Relaxed structures from a DFT study of the reaction N2O* → NO* + N* on Rh(111) precovered with 3.0 CH2CHCH2 per nm²

They can include metastable forms and reference structures, such as a clean host or a free molecule. Learned potentials proposed many of the starting structures, and made any amorphous part.

A slab (C9H15Rh64), relaxed in rev-vdW-DF2 with the first 32 atoms held:
88
Lattice="10.7803 0 0 -5.3901 9.336 0 0 0 22.5" pbc="T T F"
Rh 0 1.556 6
Rh 2.695 1.556 6
Rh 5.39 1.556 6
Rh 8.085 1.556 6
Rh -1.347 3.89 6
Rh 1.347 3.89 6
Rh 4.043 3.89 6
Rh 6.738 3.89 6
Rh -2.695 6.224 6
Rh 0 6.224 6
Rh 2.695 6.224 6
Rh 5.39 6.224 6
Rh -4.043 8.558 6
Rh -1.348 8.558 6
Rh 1.348 8.558 6
Rh 4.043 8.558 6
Rh 1.347 0.778 8.2
Rh 4.043 0.778 8.2
Rh 6.738 0.778 8.2
Rh 9.433 0.778 8.2
Rh 0 3.112 8.2
Rh 2.695 3.112 8.2
Rh 5.39 3.112 8.2
Rh 8.085 3.112 8.2
Rh -1.347 5.446 8.2
Rh 1.347 5.446 8.2
Rh 4.043 5.446 8.2
Rh 6.738 5.446 8.2
Rh -2.695 7.78 8.2
Rh 0 7.78 8.2
Rh 2.695 7.78 8.2
Rh 5.39 7.78 8.2
Rh 2.689 9.333 10.347
Rh 5.373 0.009 10.38
Rh -1.355 2.348 10.36
Rh 1.352 2.347 10.354
Rh 4.044 2.339 10.388
Rh 6.722 2.336 10.371
Rh -2.708 4.691 10.392
Rh 0.001 4.686 10.366
Rh 2.703 4.675 10.399
Rh 5.381 4.667 10.361
Rh -1.349 6.996 10.398
Rh 1.338 6.994 10.387
Rh 4.029 6.991 10.375
Rh 6.735 7.003 10.388
Rh -2.7 9.327 10.361
Rh 5.395 9.324 10.374
Rh -0.014 1.567 12.52
Rh 2.648 1.553 12.504
Rh 8.108 1.554 12.514
Rh -1.348 3.885 12.518
Rh 1.332 3.865 12.509
Rh 6.752 3.883 12.501
Rh 5.353 6.218 12.498
Rh -1.351 8.571 12.5
Rh 1.346 8.589 12.494
Rh 4.028 8.579 12.506
Rh 4.046 3.866 12.636
Rh 0.005 6.229 12.631
Rh -4.07 8.567 12.632
Rh 5.396 1.54 12.717
Rh -2.73 6.219 12.728
Rh 2.693 6.246 12.72
C 5.389 2.523 14.716
C 4.258 3.447 14.698
C 1.819 5.867 14.737
C 0.43 6.315 14.696
C -2.882 7.272 14.742
C -3.95 8.262 14.709
C 5.263 1.109 14.811
C -3.097 5.866 14.806
C 2.936 6.743 14.795
H 6.382 2.954 14.903
H 3.314 3 15.042
H 1.981 4.809 14.97
H 6.662 5.517 14.999
H 0.287 7.354 15.028
H -1.876 7.642 14.965
H 2.759 7.808 14.989
H 4.284 0.69 15.071
H 5.849 7.903 15.051
H -3.692 9.238 15.142
H 6.121 0.528 15.159
H 4.462 4.411 15.181
H -2.318 5.218 15.215
H -0.273 5.62 15.172
H 3.888 6.373 15.182
